Computed values

We ran r2SCAN meta-GGA on the Ge2Ir2LaMg(10-10) surface (P-3m1, #164) (film 15.0 angstroms in thickness) and found that its density of electronic states g(E) within roughly 0.2 eV on either side of the Fermi level is 0.490 states/eV per atom.
When the In3Sc2Sr(1 0 1) surface (P4/mmm, #123) (film 6.9 angstroms in thickness) is calculated with r2SCAN meta-GGA, the density of electronic states g(E) within roughly 0.2 eV on either side of the Fermi level is 0.669 states/eV per atom.
When the La2Pd6Zn(10-10) surface (P-3m1, #164) (film 9.9 angstroms in thickness) is calculated with HSE06 hybrid DFT, the density of electronic states g(E) within roughly 0.2 eV on either side of the Fermi level is 0.267 states/eV per atom.
When BaRh2Sb (R-3m, #166) is calculated with HSE06 hybrid DFT, the density of electronic states g(E) within roughly 0.2 eV on either side of the Fermi level is 0.284 states/eV per atom and the Fermi velocity averaged over the Fermi surface is 5.445 10⁵ m/s.
When Mg3Pd4Ta (P4/mmm, #123) is calculated with HSE06 hybrid DFT, the density of electronic states g(E) within roughly 0.2 eV on either side of the Fermi level is 0.376 states/eV per atom.
We ran GGA-PBEsol on the Br6IrK2(0 0 1) surface (C2/m, #12) (film 17.8 angstroms in thickness) and found that its density of electronic states g(E) within roughly 0.2 eV on either side of the Fermi level is 0.767 states/eV per atom, its electron spin polarization in an energy window around EF is -43.80 % and its max. atomic spin moment ms is 0.490 μB.
When the (11-20) surface of Zr3NbC2N2 (P-6m2) (4.8 Å film) is calculated with HSE06 hybrid DFT, the density of electronic states g(E) within roughly 0.2 eV on either side of the Fermi level is 0.505 states/eV per atom.
When a (001) film of Ca3Mg2In2 (about 10 Å thick (on the ordered crystal's own axes)) is calculated with HSEsol, the density of electronic states g(E) within roughly 0.2 eV on either side of the Fermi level is 0.482 states/eV per atom.